Calculated properties

| Compound | Symmetry | Case | Theory | Remark | Result |
|---|---|---|---|---|---|
| N on O's site in amorphous In-Ga-Zn oxide (In:Ga:Zn = 2:1:1) | - | at an O site originally bonded to Zn at 1.97 Å, In at 2.16 Å, In at 2.18 Å, In at 2.26 Å | r2SCAN meta-GGA | a learned potential made the glass; not checked against measurements, and a related check on crystals missed; one site in one model | reaction energy Er for occupying the vacant O site from ½N₂ (charge state going from 0 to -1, electron chemical potential at the CBM, negative if downhill) 0.49 eV; reaction energy Er for occupying the vacant O site from ½N₂ (charge state going from +2 to -1, electron chemical potential at the CBM, negative if downhill) 1.07 eV |
| the aqueous oxidation of the Si-Si bond of Si(OH)3-SiH2BH3⁻ (a cluster model of boron-doped silicon) by peracetic acid | - | 3 further explicit waters, etchant at 1 mol/L, one-step oxidation | B3LYP-D4/C-PCM | this method missed its lab check | Gibbs free energy at 25 °C of the upper point relative to the lower point (points taken from the ωB97M-V barrier) 74.3 kJ mol⁻¹ |
| HfZrO₄ | Pc, #7 | La_Zr center, polar orthorhombic phase, Hf and Zr in alternate (001) planes, charge 0, spin 1/2, about C1 symmetry, nucleus: Hf with 7 O at 2.01 to 2.34 Å, 2.08 Å from the atom with the most spin | HSE06 hybrid DFT | a lower, rearranged state exists; the isotropic part lacks core polarization | principal component of A(¹⁷⁷Hf) with the smallest absolute value -23.2 MHz; hafnium-177 hyperfine interaction tensor eigenvalue with the middle absolute value -24.2 MHz; ¹⁷⁷Hf A-tensor eigenvalue of largest magnitude -26.7 MHz |
| (310) twin boundary of monoclinic HfO₂ | - | - | r2SCAN meta-GGA | not checked against measurements; a lower structure may exist | grain boundary formation energy 1.722 J/m2; excess volume per unit area 0.41 Å |
| F-transfer step from adsorbed CF₃C(O)O to the Ru(0001) surface, CF₃C(O)O* → CF₂C(O)O* + F* | - | - | RPBE//rev-vdW-DF2 | - | ETS − EIS, with the adsorbed reactant as initial state 1.35 eV |
| O⁺ fragment ion production via e⁻ + AlOI → AlI + O⁺ + 2e⁻ in the gas phase | - | - | PBE0-D3(BJ)//ωB97X-D3(BJ) | not checked against measurements | minimum energy thermochemically required for the reaction at 0 K 18.08 eV |
| C out-diffusion at the Co/Si-terminated CoSi₂(110) surface | - | 1.2 C atoms/nm², from the lowest-energy site at a depth of 2.15–4.3 Å to the lowest-energy site within 2.15 Å below the surface | BEEF-vdW + harmonic transition-state theory on rescaled rev-vdW-DF2 geometries and vibrations | not checked against measurements; metastable, as a structure with a displaced host atom lies lower; a lower route may have been missed; a lower minimum on the inner side makes the barrier from there higher | decadic logarithm of the 200 °C rate coefficient in s⁻¹ 8.6; decadic logarithm of the 300 °C rate coefficient in s⁻¹ 9.4; decadic logarithm of the 400 °C rate coefficient in s⁻¹ 10.0 |
| amorphous InGaZnO4 | - | O atom (bonded to 1 In, 1 Ga and 2 Zn; 3.32 Å from the defect) at an O vacancy holding one H (charge -1; as H on metal; the missing O was bonded to 1 In, 1 Ga and 1 Zn; nearest metals Ga at 1.8 Å, Zn at 2.1 Å, In at 2.6 Å, Zn at 2.7 Å and Zn at 3.3 Å) | r2SCAN meta-GGA | not checked against measurements; a learned potential made the glass; it may ionize in a larger cell; metals trap two of the electrons, and in HSE06 such forms are almost never as stable as charge +1; includes a lasting rearrangement of the glass; without the cell's charged background, about 0.2 eV higher per unit of positive charge; with the core hole its sign may differ | O 1s binding energy shift without final-state effects, relative to the O average in the defect-free film 0.09 eV; initial-state ΔBE(O 1s) vs. the same atom without the defect 0.30 eV |
| amorphous In-Ga-Zn oxide (In:Ga:Zn = 2:3:1) | - | O atom (bonded to 1 In, 2 Ga and 1 Zn at 1.85 to 2.30 Å), defect-free, quenched sample 2 | HSE06 on r²SCAN geometries | such values missed their lab check; a learned potential made the glass | nuclear quadrupole coupling constant C_Q of ¹⁷O -2.53 MHz |
| CH₃CH₂CH₂C surface species on a RuAl(100) slab with aluminum termination | - | - | optB88-vdW//rev-vdW-DF2 | the same calculation in rev-vdW-DF2 missed its lab check | formation energy with CH₄(g) and H₂(g) as reference states 3.74 eV |
| gas-phase dissociation SiMe3(dmae) → SiMe3 + dmae | - | dmae: 2-dimethylaminoethoxo | PBE0-D3(BJ)//ωB97X-D3(BJ) | not checked against measurements | bond dissociation energy D_0 4.66 eV |
| polar Pca2₁ phase of ZrO₂ with 9.38 cat.% Ni and compensating vacancies on 4.69% of O sites | - | mechanically free, single Zr₂₉Ni₃O₆₁ SQS, monodomain, long axis as 1, polarization as 3, sign of P taken from the fluorite reference | r2SCAN meta-GGA | not checked against measurements | piezoelectric tensor component e33 -0.67 C/m²; piezoelectric tensor component e31 -0.29 C/m²; piezoelectric tensor component e32 -1.43 C/m²; piezoelectric tensor component e15 0.12 C/m²; piezoelectric tensor component e24 0.81 C/m² |
| amorphous AuAl₂ (a-AuAl₂) | - | quenched from the melt | r²SCAN on PBEsol geometries | a learned potential made the glass | approximate Au contribution to the projected density of states at the Fermi level 59 %; approximate Al contribution to the projected density of states at the Fermi level 41 % |
| GaN | - | Niᵢ center, total spin moment of 2 μB in the +2 charge state and 1 μB in the +1 charge state | DD-r²SCAN | - | configuration coordinate displacement ΔQ for the +2/+1 transition 5.64 amu^½ Å; maximum atomic displacement between charge states +2 and +1 0.60 Å |
| the gas-phase ion-pair formation e⁻ + In(OH) → In⁺ + OH⁻ + e⁻ | - | - | B2GP-PLYP-D3(BJ)//ωB97X-D3(BJ) | not checked against measurements | minimum energy thermochemically required for the reaction at 0 K 8.03 eV |
| amorphous In-Ga-O with In:Ga = 1:2 | - | Ga atom (neighbours O at 1.84, 1.85 and 1.87 Å; H at 1.56 Å; nearest metal Ga at 2.96 Å; 1.56 Å from the defect) at an O vacancy holding two H (charge 0; as two H on metals; the missing O was bonded to 4 Ga; nearest metals Ga at 1.6 Å, Ga at 2.1 Å, Ga at 2.3 Å, Ga at 2.3 Å and Ga at 3.2 Å) | LAK ΔSCF on r²SCAN geometries | not checked against measurements; a learned potential made the glass | Ga 2p core-level shift (CLS) from the mean Ga binding energy in the pristine film -0.19 eV |
| amorphous SiO₂ with 4.1 OH/nm² | - | reaction OH* + HexSH → C6H13S* + H2O (HexSH = hexanethiol), cell footprint 1.45 nm² | optB88-vdW//r²SCAN+rVV10 | r2SCAN+rVV10 missed its lab check on barriers; one patch of a glass that a learned potential made; the slab has a lower form | activation barrier from the adsorbed state 1.48 eV; transition-state energy relative to the separated reactants 0.19 eV |
| gas-phase reaction Al(C2H5)2Cl → Al(C2H5) + CH3CH2Cl | - | - | rev-vdW-DF2//PBE0-D3(BJ) | not checked against measurements | ΔrH(298 K) 303.1 kJ mol⁻¹ |
| 4H-SiC | P63mc | F on C's site next to a vacancy of C, 4H polytype, charge +1, on the C site with 4 Si at 1.89 Å and the C site with 4 Si at 1.88 to 1.90 Å | r2SCAN meta-GGA | such values missed their lab check | mean C 1s BE shift vs. defect-free bulk in the initial-state approximation (2 atoms 2.7 Å from the defect centre, lower-valued of 2 groups at this distance) 0.27 eV; average initial-state C 1s core-level shift (CLS, binding-energy scale) from pristine bulk for 2 atoms in the shell 2.7 Å from the defect center, higher in value of the shell's 2 environments 0.64 eV; C 1s binding-energy shift from the defect-free crystal in the initial-state approximation (average of 2 atoms 3.3 Å from the defect center) 0.69 eV; C 1s binding-energy shift from the defect-free crystal in the initial-state approximation (average of 2 atoms 3.4 Å from the defect center) 0.74 eV; C 1s binding energy shift relative to defect-free bulk in the initial-state approximation (single atom 4.6 Å from the defect centre) 0.65 eV |
| *Si₂Cl₆ → *SiCl₂SiCl₃ + *Cl on NiSi₂(111) (Si-terminated) | - | - | optB88-vdW//rev-vdW-DF2 | the same calculation in rev-vdW-DF2 missed its lab check | ETS − EIS, with the adsorbed reactant as initial state 0.64 eV; transition-state energy referenced to the vapour-phase reactant -0.01 eV |
| reaction MoO2(acac)2(g) + 1/6 O3(g) → Mo(s) + 7/2 CH3CHO(g) + 3 CO(g) | - | acac: acetylacetonate | optB88-vdW//rev-vdW-DF2 | this method missed its lab check, putting depositions too far uphill | E_elec(products) − E_elec(reactants) 5.55 eV; Gibbs free energy of reaction at 200 °C and 1 bar partial pressure of each gas 0.84 eV; Gibbs free energy of reaction at 300 °C and 1 bar partial pressure of each gas -0.04 eV; Gibbs free energy of reaction at 400 °C and 1 bar partial pressure of each gas -0.92 eV |
| crystalline InP (F-43m) containing 6.25 S_P impurities per hundred P sites (1.2×10²¹ cm⁻³) | - | periodic doping, neutral charge state, lattice vectors held at pristine r2SCAN+rVV10 values, SOC off | TASK on r²SCAN geometries | the same calculation in HSE06 missed its lab check | theoretical bandgap shift upon doping, measured between the host-like band edges -0.096 eV |
| H:Si(001)-2×1 | - | band of the antisymmetric B-H stretch of BH2 bonded to two Ge (one mode per cell) at the reacting site after the step BH3(g) + H* → BH2* + H2(g) (at a surface Ge atom next to Ge), cell covering 2.4 square nanometres | DFT (PBEsol) | the product may have lower forms | mean bond distance of the stretching bonds 1.211 Å |
| RhAl | Pm3̄m, #221 | Rhᵢ center | DFT (PBEsol) | the same calculation in r2SCAN missed its lab check on diffusion in compounds | Em 0.42 eV; diffusion activation energy Q, E_f + Em, stoichiometric composition at 300 °C 7.59 eV |
| gaseous CF3NF2 | - | name: pentafluoromethylamine | ωB97X-D3(BJ) | - | zero-point energy 0.666 eV; lowest vibrational frequency in the harmonic approximation 104 cm^-1; maximum harmonic vibrational wavenumber 1310 cm^-1 |
| perovskite-type BaTiO₃ in which zirconium replaces 2 of the titanium atoms in 8 formula units | - | one quasi-random cell, stress-free, space group Cm, pseudocubic axes a ≤ b ≤ c, single domain at 0 K and fixed strain | DFT (PBEsol) | the same calculation in r2SCAN+rVV10 missed its lab check; the cell is polar, so this may be a frozen ferroelectric's response | effective k value along b over ±1 MV/cm 54.4; change in b-axis polarization from 0 to 1 MV/cm, for the stiffer sign of the field 4.18 μC/cm²; charged energy density for a b-axis field of 1 MV/cm with the dielectrically stiffer polarity 2.05 J/cm³; change in polarization on applying 1 MV/cm along the softer of the ±b directions 5.28 μC/cm²; volumetric capacitive energy density at 1 MV cm⁻¹ along b, for the field sign giving the larger induced polarization 2.78 J/cm³ |
| bare (0001) face of cobalt | - | reaction Ru(tmm)(CO)3 → C7H5O3Ru* + H* (by C-H scission; Ru(tmm)(CO)3 = tricarbonyl(trimethylenemethane)ruthenium) at a full inhibitor layer of ethanol (bound by EtOH → C2H5O* + ½ H2; 5.4 per nm²), supercell area 1.47 nm², p_gas = 10 Pa | transition-state theory on r²SCAN+rVV10 | not checked against measurements; an unconfirmed saddle; the inhibitors move aside, over an unknown barrier; with estimated vibrations | Arrhenius activation energy of the reaction from the adsorbed state at 250 °C 1.20 eV; log10 of the forward prefactor in s⁻¹ at 250 °C, with the adsorbed state as the initial state 12.2; log10 k_fwd (k_fwd in s⁻¹, adsorbed reactant) at 250 °C 0.7; log10 kr (reverse reaction, kr in s⁻¹) at 250 °C 11.7; log10 of the reaction probability at 250 °C -14.2 |
| gas-phase reaction Zr(CH3O)(MeCp)2(CH3) → Zr(cyclo[C(CH2)CHCHCHCH])(MeCp)(CH3) + CH3OH | - | - | ωB97M(2)//PBE0-D3(BJ) | the same calculation in ωB97M-V missed its lab check on main-group barriers; the saddle lies below the separated products | single-step activation enthalpy at 298 K 188.2 kJ mol⁻¹ |
| F⁺ fragment ion production via e⁻ + OsF₅ → OsF₄ + F⁺ + 2e⁻ in the gas phase | - | - | r²SCAN-D4//ωB97X-D3(BJ) | not checked against measurements; a ground state's spin is unsure | minimum energy thermochemically required for the reaction at 0 K 21.02 eV |
| monoclinic ZrO2 | P21/c | C on O's site next to a vacancy of O, in the lowest form on its migration path | r2SCAN meta-GGA | not checked against measurements | lowest eigenvalue of the elastic dipole tensor in charge state 0 (positive for lattice expansion) 3.3 eV; middle principal value of the elastic dipole tensor Pij at q = 0 (positive = expands the crystal) 5.5 eV; P1 in the 0 charge state (elastic dipole principal values ordered P1 ≥ P2 ≥ P3, positive for dilatation of the crystal) 8.2 eV |
| gas-phase dissociation CuCp(N2)⁻ → Cu(N2)⁻ + Cp | - | - | ωB97M-V//ωB97X-D3(BJ) | not checked against measurements; the ion is at best metastable | D(0 K) 2.06 eV |
| gaseous Mo(CH2CHCH2)4 | - | 10 Pa partial pressure, N₂ buffer gas at 100 Pa | unimolecular rate theory on CCSD(T)//PBE0-D3(BJ) | the same calculation in ωB97M-V missed its lab check on main-group rates; the program warned about an electronic state | log10 of an upper bound on the summed rates of all one-step unimolecular decomposition channels in s⁻¹ at 100 °C -10.0; log10 of an upper bound on the summed rates of all one-step unimolecular decomposition channels in s⁻¹ at 200 °C -3.3; log10 of an upper bound on the summed rates of all one-step unimolecular decomposition channels in s⁻¹ at 300 °C 1.1; log10 of an upper bound on the summed rates of all one-step unimolecular decomposition channels in s⁻¹ at 400 °C 4.1; lower bound on the temperature at which the total one-step unimolecular decomposition rate reaches 0.01 s⁻¹ 225 °C |